Simulation summary

The etch step (*O)3Si(CH3) + Cl(g) → (*O)3Si(CH2•) + HCl(g) (Cl• taking H) on α-cristobalite SiO2(101) at a single-silanol coverage of 4.9 groups/nm² (1.63 nm² slab model) was studied in HSE06-D3(BJ)//r2SCAN+rVV10, where its calculated band gap of the thin slab before the reaction step, including surface states equals 7.57 eV, its vacuum-referenced highest occupied eigenvalue of the slab prior to the step equals -8.83 eV, its E_LUMO − E_vac of the slab before reaction equals -1.27 eV, its calculated electronic gap of the thin slab model at the TS geometry, counting surface states equals 2.96 eV, its calculated band gap Eg of the thin slab after reaction (surface states included, any gas-phase product removed) equals 4.03 eV and its vacuum-referenced energy of the slab's highest occupied state after reaction and desorption of any volatile product equals -6.95 eV.